CsHgInBr6 (P312); DFT-r2SCAN; lowest optical phonon at the zone centre (negative if imaginary): 29.00 cm⁻¹; mean electronic relative permittivity: 3.135; long-wavelength refractive index (mean over directions): 1.770
Na2BaSrSb2 (P-4m2), same cell size and shape as Na2BaSrAs2; N12; lowest optical phonon at the zone centre (negative if imaginary): 55.38 cm⁻¹
Rb2MgSiS4 (I-42m); DFT-HSE06; lowest optical phonon at the zone centre (negative if imaginary): 44.53 cm⁻¹
KLiCdS2 (P2/c); MACE-MPA-0 (machine-learned potential); lowest optical phonon at the zone centre (negative if imaginary): -92.85 cm⁻¹
NbOsP (F-43m); DFT-PBEsol; lowest optical phonon at the zone centre (negative if imaginary): 236.9 cm⁻¹
LiPd2Cu9 (P-3m1); DFT-HSE06; lowest optical phonon at the zone centre (negative if imaginary): 83.45 cm⁻¹
CrCo5 (P-62m); DFT-PBEsol (remark: doubtful); lowest optical phonon at the zone centre (negative if imaginary): 201.5 cm⁻¹
hexagonal GaN, shear strain of +2.25% between the [1-100] and [11-20] directions; PET-MAD-S 1.6 (machine-learned potential); lowest optical phonon at the zone centre (negative if imaginary): 140.5 cm⁻¹